We ran DFT (r2SCAN) on La3Cu9Ga2 in No. 71 and found that its electric field gradient (EFG) Vzz at gallium nuclei is 5.35 ×10²¹ V/m², its EFG asymmetry (Ga) is 0.68, its magnitude of the Ga quadrupole coupling constant is 22.1 MHz and its frequency of the uppermost Ga NQR line is 11.9 MHz.